{"formula": "Nb6NiV", "sg": "I4/mmm", "xc": "r²SCAN", "magnitude of the Ni quadrupole coupling constant [MHz]": 6.19, "highest-frequency Ni NQR line [MHz]": 3.09}
{"formula": "ordered AgGa0.5Al0.5", "sg": "Pmm2", "xc": "r²SCAN", "magnitude of the Al quadrupole coupling constant [MHz]": 5.17, "highest-frequency Al NQR line [MHz]": 1.40}
{"formula": "VRuRh2", "sg": "P4/mmm", "xc": "r²SCAN", "magnitude of the Ru quadrupole coupling constant [MHz]": 20.5, "highest-frequency Ru NQR line [MHz]": 6.16, "electric field gradient Vzz at Rh [×10²¹ V/m²]": -1.68, "EFG asymmetry (Rh)": 0.42}
{"formula": "Ca2FeCoB2", "sg": "P-4m2", "xc": "r2SCAN+rVV10", "magnitude of the B quadrupole coupling constant [MHz]": 1.18, "highest-frequency B NQR line [MHz]": 0.596}
{"formula": "H6KRhZn", "sg": "P312", "xc": "r²SCAN", "magnitude of the H quadrupole coupling constant [MHz]": 0.073, "highest-frequency H NQR line [MHz]": 0.063}
{"formula": "Cl6Hg2TlU", "sg": "Fm-3m", "xc": "r2SCAN+U", "magnitude of the Cl quadrupole coupling constant [MHz]": 14.4, "highest-frequency Cl NQR line [MHz]": 7.20}
{"formula": "CaMnO8P2", "sg": "P-3", "xc": "r2SCAN+U", "magnitude of the Mn quadrupole coupling constant [MHz]": 10.7, "highest-frequency Mn NQR line [MHz]": 3.20, "electric field gradient Vzz at P [×10²¹ V/m²]": -2.96, "EFG asymmetry (P)": 0.00}
{"formula": "GeNi2Y5", "sg": "I4/mcm", "xc": "r²SCAN", "magnitude of the Ge quadrupole coupling constant [MHz]": 7.27, "highest-frequency Ge NQR line [MHz]": 1.21}
{"formula": "ordered Cs0.5Rb0.5HgF4", "sg": "I-4", "xc": "r²SCAN", "magnitude of the Rb quadrupole coupling constant [MHz]": 7.76, "highest-frequency Rb NQR line [MHz]": 3.88}
{"formula": "BiLaPt10", "sg": "Pmmm", "xc": "r²SCAN", "magnitude of the Bi quadrupole coupling constant [MHz]": 523, "highest-frequency Bi NQR line [MHz]": 86.9}
{"formula": "SrHf(AsO4)2", "sg": "P-3", "xc": "r²SCAN", "magnitude of the Hf quadrupole coupling constant [MHz]": 1029, "highest-frequency Hf NQR line [MHz]": 221, "electric field gradient Vzz at As [×10²¹ V/m²]": -9.32, "EFG asymmetry (As)": 0.00, "magnitude of the As quadrupole coupling constant [MHz]": 70.1, "highest-frequency As NQR line [MHz]": 35.0}
{"formula": "In2La4S", "sg": "C2/m", "xc": "r²SCAN", "magnitude of the S quadrupole coupling constant [MHz]": 0.887, "highest-frequency S NQR line [MHz]": 0.447}
{"formula": "Ba2MoO6Sr", "sg": "I4/m", "xc": "r²SCAN", "magnitude of the Sr quadrupole coupling constant [MHz]": 2.70, "highest-frequency Sr NQR line [MHz]": 0.450, "electric field gradient Vzz at Mo [×10²¹ V/m²]": 1.07, "EFG asymmetry (Mo)": 0.00, "magnitude of the Mo quadrupole coupling constant [MHz]": 0.570, "highest-frequency Mo NQR line [MHz]": 0.171}
{"formula": "PTaV", "sg": "Pnma", "xc": "r²SCAN", "magnitude of the V quadrupole coupling constant [MHz]": 2.68, "highest-frequency V NQR line [MHz]": 0.560, "electric field gradient Vzz at P [×10²¹ V/m²]": 2.56, "EFG asymmetry (P)": 0.36}
{"formula": "F9RbV3", "sg": "P6/mmm", "xc": "r2SCAN+U", "magnitude of the V quadrupole coupling constant [MHz]": 6.38, "highest-frequency V NQR line [MHz]": 1.35}
{"formula": "KIn3Cr2O8(OH)6", "sg": "R-3m", "xc": "r²SCAN", "magnitude of the In quadrupole coupling constant [MHz]": 170, "highest-frequency In NQR line [MHz]": 28.3, "electric field gradient Vzz at Cr [×10²¹ V/m²]": -0.93, "EFG asymmetry (Cr)": 0.00, "magnitude of the Cr quadrupole coupling constant [MHz]": 3.37, "highest-frequency Cr NQR line [MHz]": 1.69}